Calculated properties

In experiments on ScAlO3 (perovskite, Pnma), the shear modulus is 140 GPa (isotropic aggregate value). According to PBEsol, scandium aluminate in R3c, rhombohedral has a harmonic mean of the directional hole effective masses of 1.088 m0, a VRH shear modulus G of 103.4 GPa, an isotropic Young's modulus in the Voigt–Reuss–Hill (VRH) scheme of 262.6 GPa, an elastic stiffness c11 of 383.8 GPa, an elastic stiffness c12 of 178.3 GPa and an elastic stiffness c13 of 99.64 GPa. At the SG4 level, Cs$_2$SeF$_2$Cl$_4$ in I4/mmm, tetragonal shows a harmonic mean of the directional hole effective masses of 1.977 m0.